Formula & Space group & Theory & NN Pt–In separation [Å] & NN Ag–In separation [Å] & NN Sr–Pt separation [Å] & NN Sr–Ag separation [Å] \\
\hline
Sr$_2$PtAgIn$_4$ & Amm2, #38 & r2SCAN & 2.79 & 2.85 & 3.14 & 3.18 \\